First-principles data

With r2SCAN, we obtain for ordered In0.2Ga0.8Bi (I-4m2) (keeping the InGa4Sb5 lattice) a density of electronic states g(E) within roughly 0.2 eV on either side of the Fermi level of 0.038 states/eV per atom.